We ran r2SCAN+rVV10 on a gain peak (mostly the umbrella of CH3 bonded to Ga) in the infrared difference spectrum (after less before, reacting groups only, field normal to the surface, 20 cm-1 line width) of the step Hf-O-H* + GaMe3 → Hf-O-GaMe2* + CH4 (earlier: HfCl4 binds at O-H and loses Cl as HCl, then H2O replaces the grafted group's Cl with OH, releasing HCl (three times)) on hydroxylated (101) face of α-cristobalite SiO2 with 4.9 OH nm⁻² present as single silanols (lateral cell size 1.6 nm²) (remark: not checked against measurements; the product may have lower forms) and found that its IR intensity increase ΔI per cell, as one line of the same peak height is 7.9 km/mol.